{"compound": "BiSbTe₃", "space_group": "R3m, rhombohedral", "system": "atomically thin sheet, 1L", "method": "PBE+D3(BJ)", "m_h* (harmonic average over directions) [mₑ]": 0.365}
{"compound": "Co4PdPtNi8", "space_group": "P2/m", "method": "EAM (force field)", "V/N [Å^3/atom]": 11.6}
{"compound": "fcc Ir", "space_group": "Fm-3m", "system": "(110) surface, 8.2 Å film", "method": "PBEsol", "specific surface energy [J/m^2]": 3.35}
{"compound": "HfNF", "space_group": "Pmn2₁, orthorhombic", "system": "(100) surface, d_slab = 8.3 Å", "method": "PBE", "ionisation energy [eV]": 4.32}
{"compound": "ordered Al₀.₅Ga₀.₅P", "space_group": "P4̄m2, tetragonal", "method": "PBEsol", "ρ [g/cm³]": 3.246, "avg. NN distance r_NN [Å]": 2.361, "average distance from Ga to its 4 nearest neighbors [Å]": 2.361, "average distance from Al to its 4 nearest neighbors [Å]": 2.363}
{"compound": "LaYGeI₂", "space_group": "R3m, rhombohedral", "system": "atomically thin sheet, 2L", "method": "MACE-MPA-0+D3(BJ) (machine-learned potential)", "cleavage energy E_cl [J/m^2]": 0.31}
{"compound": "α-LiSiNO", "system": "Mn_Li, 1 of 8 replaced", "method": "PBE", "cell length a [Å]": 5.248, "unit-cell parameter b [Å]": 6.422, "c lattice constant [Å]": 4.824, "avg. dopant–NN distance (3 neighbors) [Å]": 2.111, "per-atom volume change ΔV/V_0 [%]": 1.161}
{"compound": "1T-platinum ditelluride", "system": "Br_Te, 1 of 18 replaced", "method": "PBEsol", "ΔE_sub [eV]": 0.33}